Task: estimate the SCAN result for a lead-on-tin substitution in SnHgLi2Te4 (I-42m) (substituted fraction x = 1/4) (remark: doubtful: it includes the strain energy of another functional's geometry).
Answer: substitution energy 0.44 eV

Task: estimate the PBE0-1/3 result for Cl substituting for N in w-BN (P63mc) (1 in 36).
Answer: calculated widest gap near the Fermi level 5.101 eV, calculated gap between filled and empty levels 1.494 eV, net spin moment of the cell 1.999 μB and largest spin moment on one atom 0.206 μB
In experiments on undoped BN (hexagonal, P63/mmc), the band gap is 6.4 eV (approximate).

Q: What does HSE06+D3 give for HfI4 (P2/c)?
A: The calculated widest gap near the Fermi level is 3.122 eV and the calculated gap between filled and empty levels is 3.122 eV.

Task: estimate the DFT (PBEsol) result for the (110) facet of IrTaTi2 (P4/mmm) (film 8.7 angstroms in thickness).
Answer: work function 4.29 eV

Task: estimate the MACE-MPA-0 (machine-learned potential) result for InBiO3 (Pnma).
Answer: energy of formation -1.53 eV/atom

Task: estimate the TM result for the (001) facet of NiCoSi (Pnma) (film 3.5 angstroms in thickness).
Answer: work function 4.37 eV

Q: What does r2SCAN+D3(BJ) give for Sb2SSe2 (C2/m)?
A: The onset of strong absorption (10 per μm) is 1.234 eV, the reflectance at 589 nm is 54.99 %, the refractive index at 589 nm is 5.226, the extinction coefficient at 589 nm is 2.771, the refractive index at 193 nm is 0.983 and the extinction coefficient at 193 nm is 1.604.

Task: estimate the DFT (PBEsol) result for a tin-on-antimony substitution in K4Cu2SbBi (Amm2) (substituted fraction x = 1/4) (remark: doubtful).
Answer: net spin moment of the cell 0.500 μB and largest spin moment on one atom 0.073 μB

Q: What does r2SCAN meta-GGA give for the (010) facet of SnPb3Se2Te2 (Cm) (film 11.0 angstroms in thickness)?
A: The ionization energy is 4.60 eV.

Task: estimate the SevenNet-l3i5 (machine-learned potential) result for SrNi2Ga2 (P4/nmm).
Answer: bulk modulus 81 GPa

Q: What does HSE12 give for a cobalt-on-nickel substitution in NiRb2As2 (C2/c) (substituted fraction x = 1/6)?
A: The calculated widest gap near the Fermi level is 1.449 eV, the calculated gap between filled and empty levels is 1.449 eV, the net spin moment of the cell is 1 μB and the largest spin moment on one atom is 1.462 μB.

Q: What does r2SCAN meta-GGA give for MoHfSb4 (Cm)?
A: The lattice constant a is 10.31 Å, the lattice constant b is 3.669 Å and the lattice constant c is 8.438 Å.

Q: What does r2SCAN+SOC give for a gallium-on-boron substitution (10-fold site) in Mo5B3 (Fmmm) (substituted fraction x = 1/12)?
A: The substitution energy is 0.66 eV.

Task: estimate the HSEsol result for a zirconium-on-strontium substitution in Zn5Sr (P6/mmm) (substituted fraction x = 1/6).
Answer: density of states within about 0.4 eV of the Fermi level 0.324 states/eV per atom

Q: What does r2SCAN meta-GGA give for a neutral vacant nickel site in NiTiGe (P4/nmm) (24-atom simulation cell)?
A: The density of states within about 0.4 eV of the Fermi level is 0.545 states/eV per atom.

Task: estimate the vdW-DF2 result for a (110) film of MgScZr2 (about 9 Å thick, with Li for the outermost Mg).
Answer: density of states within about 0.2 eV of the Fermi level 1.428 states/eV per atom